Calculated properties

Q: What does rev-vdW-DF2 give for the As_Se defect (site 1 of 2) in WTa₂Se₂Te₄ (P3m1) (substituted fraction x = 1/8) (remark: doubtful: it includes the strain energy of another functional's geometry)?
A: The substitution energy E_sub is 1.05 eV.

Q: What does r²SCAN give for the neutral v_C defect (next to 2 Mo, 3 Ti and 1 W) in Mo₂Ti₃WC₆ (C2/m) (calculated in a cell of 36 atoms)?
A: The average outward relaxation of the first-neighbor shell around the defect is 0.106 Å and the maximum host-atom displacement is 0.140 Å.

Q: What does SevenNet-0 (machine-learned potential) give for the (001) AuYSi surface (Pnma) (thickness t = 15.4 Å)?
A: The surface energy is 1.19 J m⁻².

Q: What does r²SCAN give for the neutral v_Ir defect (next to 12 Ir) in AlIr₇ (Fm-3m) (calculated in a cell of 32 atoms)?
A: The density of electronic states g(E) within roughly 0.4 eV on either side of the Fermi level is 0.719 states/eV per atom.

Q: What does GGA-PBEsol give for the (11-20) Nb₃ZrCN₃ surface (P3m1) (thickness t = 4.6 Å)?
A: The electron work function is 3.87 eV.

Q: What does r²SCAN give for the (110) Sn₄NiLa₂ surface (Amm2) (thickness t = 8.0 Å)?
A: The surface energy is 1.00 J m⁻².

Q: What does HSE give for FeIr3Ag2Rh10 (P4mm) (middle pair)?
A: The density of electronic states g(E) within roughly 0.4 eV on either side of the Fermi level is 0.749 states/eV per atom, the spin polarisation of the electronic states near the Fermi level is -7.87 % and the highest spin magnetic moment among all atomic sites is 3.665 Bohr magnetons.

Task: estimate the HSE result for the Ca_Ba defect in rhombohedral barium metatitanate (substituted fraction x = 1/9).
Answer: substitution energy E_sub 0.22 eV